DFT results

Crystal & Case & Method & Remark & Average F–Ti ICOHP of added F bonded to 1 Ti [eV] & Mean ICOBI per F–Ti bond, added F with 1 Ti neighbors \\
\hline
OH-covered anatase TiO$_2$(001) with 4.7 nm⁻² on-top OH, after one-for-one F-for-OH exchange of 3.1 OH nm⁻² & in-plane supercell area: 1.28 nm2 & r²SCAN+rVV10 & a rebuilt layer, which a real surface needn't reach; from a provisional projection & -5.98 & 0.86 \\